1. oxygen interstitial at the asymmetric Σ33 grain boundary (-2 -13 5)/(-3 -3 2) in body-centered cubic molybdenum, 33.6° misorientation, site ranked 86 of 90 from the most stable by a learned potential, 0.72 solute atoms per nm²: RPBE (remark: not checked against measurements) segregation energy vs. lowest-energy bulk site in Mo (E<sub>seg</sub> < 0: bound) -0.52 eV